First-principles data

Task: estimate the r²SCAN on HSE06 geometries result for a nearest-neighbor Sc_Zr–F_O pair in baddeleyite (zirconium oxide) (charge +1, spin 1/2, on the O site with 3 Zr at a mean 2.09 Å, about C1 symmetry, nucleus: Zr with 7 O at 2.05 to 2.24 Å, 2.19 Å from the atom with the most spin) (remark: the isotropic part lacks core polarization; in a test radical the isotropic part was over 25% off the all-electron value).
Answer: Zr-91 spin-dipolar hyperfine constant A_dip (A∥ = A_iso + 2A_dip) 0.49 MHz